Computed values

WC gives ordered Ge2.5Si0.5N4 (R-3m) a hole mass (harmonic mean over directions) of 0.760 m_e.
PBE+D3 gives ordered ZnSn0.5Ge0.5O3 (R3) (remark: doubtful) a hole mass (harmonic mean over directions) of 2.447 m_e.
r²SCAN+D3(BJ) predicts that ordered In0.5Al0.5N (P3m1) (+0.5% biaxial strain in the (0001) plane) has a hole mass (harmonic mean over directions) of 0.495 m_e, an energy relative to the unstrained cell of 0.663 meV/atom and a mean in-plane stress, positive in tension of 1.649 GPa.
GGA-PBE predicts that Si2GeO6 (C2) (-1.5% uniaxial strain along [100]) (remark: doubtful) has a hole mass (harmonic mean over directions) of 3.640 m_e.
DFT-LDA predicts that CdCaF4 (R-3m) (+2.25% biaxial strain in the (10-10) plane) (remark: doubtful) has a hole mass (harmonic mean over directions) of 3.659 m_e.
rev-vdW-DF2 gives LiInTe2 (P-4m2) a hole mass (harmonic mean over directions) of 0.284 m_e.
r²SCAN+D3(BJ)-ATM predicts that ordered ZnS0.6Se0.4 (R3m) (at 1 GPa) has a hole mass (harmonic mean over directions) of 0.390 m_e.
optB88-vdW gives SrBa2F6 (P-3m1) (+3.38% shear strain between [0001] and [11-20]) (remark: doubtful) a hole mass (harmonic mean over directions) of 4.870 m_e.